formula  symmetry  functional  magnetic moment [μB per atom]
C₁₈H₂₄CuN₂O₁₂  P1̄, #2  r2SCAN+rVV10  0.0
Mn₄LiO₈  P2₁2₁2₁, #19  r2SCAN+U  0.0
Zr3Zn2O  P4132  r2SCAN meta-GGA  0.1
TcCs₂ClF₅  I4mm, #107  r2SCAN meta-GGA  0.0
NiBa₂F₆  Cmce, #64  r2SCAN+U  0.2
VCrIn₂O₆  R3, #146  r2SCAN+U  0.5
CdPaBr6  C2/m  r2SCAN+rVV10  0.1
Ba2RuO3  Immm  r2SCAN meta-GGA  0.0